PBEsol run on GeC₃O₈ (space group C2) finished: unit-cell parameter a = 5.909 Å, lattice parameter b = 5.898 Å, unit cell dimension c = 6.113 Å
PBE run on ordered Ge₁.₅Si₁.₅N₄ (space group Pm) finished: unit-cell parameter a = 7.902 Å, lattice parameter b = 3.029 Å, unit cell dimension c = 7.931 Å
PBEsol run on InTe (indium telluride), zinc atom occupying an indium lattice site (Zn_In) in a sheet, 1 in 18 finished: unit-cell parameter a = 4.296 Å, out-of-plane distance between the outermost atoms = 5.589 Å, mean distance between the dopant and its 4 nearest neighbours = 2.631 Å, relative change in area per atom = 0.300 %
PBE run on 15R-SiC, indium atom occupying a silicon lattice site (In_Si) (site 3 of 5), 1 in 20 finished: unit-cell parameter a = 3.115 Å, unit cell dimension c = 38.41 Å, mean distance between the dopant and its 4 nearest neighbours = 2.137 Å, change in average atomic volume = 2.483 %
PBEsol run on RuCoSi (ruthenium cobalt silicide) (space group P6̄2m), nickel atom occupying a silicon lattice site (Ni_Si) (next to 3 Co, 6 Ru and 2 Si), 1 in 9 finished: unit-cell parameter a = 6.746 Å, unit cell dimension c = 2.718 Å, mean distance between the dopant and its 11 nearest neighbours = 2.458 Å, change in average atomic volume = -0.770 %
PBEsol run on AuSn₃ intermetallic (space group P4/mmm) finished: unit-cell parameter a = 2.958 Å, unit cell dimension c = 11.68 Å, D_calc = 8.987 g/cm^3, average nearest-neighbor distance ⟨d_NN⟩ = 2.779 Å, minimum nearest-neighbour distance = 2.719 Å
PBEsol run on V3Co (space group Pm-3n), Fe substituting for Co, 1 in 8 finished: unit-cell parameter a = 4.588 Å, mean distance between the dopant and its 12 nearest neighbours = 2.557 Å, change in average atomic volume = 0.088 %
rev-vdW-DF2 run on ordered Sb₂Se₁.₅Te₁.₅ (space group P1̄), lead atom occupying an antimony lattice site (Pb_Sb) (site 2 of 2), 1 in 12 finished: unit-cell parameter a = 4.189 Å, lattice parameter b = 7.242 Å, unit cell dimension c = 10.20 Å, mean distance between the dopant and its 6 nearest neighbours = 3.135 Å, change in average atomic volume = 0.247 %
PBE run on ordered Hf₀.₅Zr₀.₅O₂ (space group I4₁/a) finished: unit-cell parameter a = 5.099 Å, unit cell dimension c = 10.51 Å
PBEsol run on Ag₃In intermetallic (space group Cmmm), under +0.5% of biaxial strain in the (110) plane finished: unit-cell parameter a = 5.823 Å, lattice parameter b = 5.881 Å, unit cell dimension c = 4.159 Å
PBE run on TaIrSi₂ (tantalum iridium silicide) (space group Pmn2₁) finished: unit-cell parameter a = 4.119 Å, lattice parameter b = 5.598 Å, unit cell dimension c = 5.029 Å, D_calc = 12.30 g/cm^3, average nearest-neighbor distance ⟨d_NN⟩ = 2.541 Å, minimum nearest-neighbour distance = 2.515 Å
LDA run on Cd₃HgSeTe₃ (space group R3m) finished: unit-cell parameter a = 8.966 Å, unit cell dimension c = 10.95 Å, D_calc = 6.533 g/cm^3, average nearest-neighbor distance ⟨d_NN⟩ = 2.694 Å, average nearest-neighbor distance around Se (CN = 4) = 2.652 Å